compound & symmetry & method & result \\
\hline
VPtSe4 & C2/m & r2SCAN+rVV10 & density 7.393 g/cm³; mean nearest-neighbour (NN) spacing 2.513 Å; lattice constant a 12.79 Å; cell parameter along the b axis 3.589 Å; length of lattice vector c 6.316 Å; interaxial angle β in the conventional cell 119.5 degrees \\
BAlN2 & Pca21 & r2SCAN meta-GGA & density 3.479 g/cm³; mean nearest-neighbour (NN) spacing 1.666 Å; lattice constant a 4.810 Å; cell parameter along the b axis 5.879 Å; length of lattice vector c 4.444 Å; avg. NN distance at the B site (4 neighbors) 1.602 Å \\
ordered Hf$_{0.5}$Zr$_{0.5}$TiNiRu & P$\bar{4}$m2 & DFT (PBEsol) & density 9.453 g/cm³; mean nearest-neighbour (NN) spacing 2.683 Å; lattice constant a 4.403 Å; length of lattice vector c 6.207 Å; avg. NN distance at the Ni site (8 neighbors) 2.694 Å \\
Hf4TiPt3 & Cmmm & r2SCAN meta-GGA & density 15.21 g/cm³; mean nearest-neighbour (NN) spacing 2.776 Å; lattice constant a 6.530 Å; cell parameter along the b axis 9.597 Å; length of lattice vector c 4.692 Å; avg. NN distance at the Hf site (12 neighbors) 3.025 Å \\